DFT results

Formula; Case; Functional; Average Hf-O bond length to the surface before the kick [angstrom]; Hf–F distance (bond to the surface, before recoil) [angstrom]; Intragroup Hf-N bond length before the kick [angstrom]; Mean d_N-H within the group before the kick [angstrom]; Summed Bader atomic charges of the moiety before the momentum kick [e]; pre-recoil Bader charge QB of the Hf that receives the kick [e]
aminated monoclinic HfO2(001), with 3.8 bridging NH2 and 3.8 bridging OH per nm², then modified (added HF: 0.9 per nm²); recoil ejection of Hf(NH3) from the surface, Hf(NH3) pushed outward along the surface normal as a whole, 5 Hf-O and 1 Hf-F bonds to the substrate, Hf 2.72 Å under the highest atom, 1.06 nm² surface cell, 0 K; r2SCAN; 2.14; 2.12; 2.36; 1.02; 2.72; 2.65